Simulation summary

Task: estimate the r2SCAN+rVV10 result for an isolated Li atom on suspended defect-free single-layer 2H-MoS2, strained 6% biaxially in tension (at the transition state for passing through).
Answer: E_def(sheet) 2.06 eV

Task: estimate the rev-vdW-DF2 result for Si-terminated MnP-type RhSi(011) slab with N in a subsurface interstitial position (axes b < a < c, the most weakly bound atom of an adsorbed layer of 10.1 N atoms/nm² (8 per cell), with the others left on the surface, most stable site 2.15 to 4.3 Å deep) (remark: a whole plane shifted sideways, so it may depend on the slab's size; metastable, as a structure with a displaced host atom lies lower).
Answer: Δr_max of the host atoms (due to all N in the cell) 1.45 Å and E_strain of the host lattice (whole cell, due to all N atoms) 9.37 eV

Q: What does BEEF-vdW on rescaled rev-vdW-DF2 geometries give for Pd in place of one W atom 5.1 Å below the Si-terminated tetragonal WSi2(112) surface (remark: the same calculation in rev-vdW-DF2 missed its lab check on pure metals)?
A: The ΔE_sub (Pd from Pd(s), W to W(s)) is 1.37 eV.

Task: estimate the r2SCAN+rVV10 result for Hf0.5Zr0.5O2 in the polar orthorhombic Pca2_1 structure with Gd replacing 6.25% and Ti replacing 3.12% of the cations, charge-balanced by vacancies on 1.56% of the O sites (stress-free, one quasi-random Zr15Hf14Gd2TiO63 cell, single domain, axis 1 the long one and 3 along the polarization as counted from fluorite) (remark: not checked against measurements).
Answer: e31 -1.42 C/m², e32 -1.45 C/m², e15 -0.16 C/m² and e24 0.74 C/m²

Q: What does r2SCAN+rVV10 give for the reaction 1/2 Cl2(g) → Cl(surface) on initially bare Ta(110), after adsorbing 6.5 Cl per nm² (0.92 nm² cell) (remark: this method missed its lab check)?
A: The avg. reaction energy, zero to current coverage is -3.64 eV and the interval-averaged reaction energy (coverage from 4.3/nm² to the current coverage) is -3.48 eV.

Q: What does LAK on r2SCAN geometries give for an O atom (bonded to 1 In and 2 Ga; 2.76 Å from the defect) at an O vacancy holding one H (charge +1; as H on metal; the missing O was bonded to 2 Ga and 1 Zn; nearest metals Ga at 1.7 Å, Zn at 2.2 Å, Ga at 2.2 Å, Zn at 2.8 Å and Ga at 3.2 Å) in amorphous phase of In-Ga-Zn-O with 2:3:1 cation stoichiometry (remark: such values missed their lab check; a learned potential made the glass; includes a lasting rearrangement of the glass)?
A: The C_Q (e²qQ/h) of ¹⁷O is 4.64 MHz.

Q: What does B3LYP-D4/C-PCM give for the fourth transition state in the aqueous cleavage of the Ge-O bond of Ge(OH)3-OGe(OH)3 (a cluster model of GeO2) by acid hydrolysis with H3O⁺ (6 further explicit waters, etchant at 1 mol/L, associative path; at this point: Ge-O breaks)?
A: The germanium–oxygen separation along the bond to the leaving group is 2.436 Å and the imag. freq. (abs. value) is 57 1/cm.

Task: estimate the r2SCAN with semicore states result for an O atom (bonded to 2 In, 1 Ga and 1 Zn at 1.95 to 2.30 Å) (the higher in coupling of 2 such) in amorphous phase of In-Ga-Zn-O with 2:1:1 cation stoichiometry (defect-free, quenched sample 8) (remark: such values missed their lab check; a learned potential made the glass).
Answer: C_Q (e²qQ/h) of ¹⁷O -1.58 MHz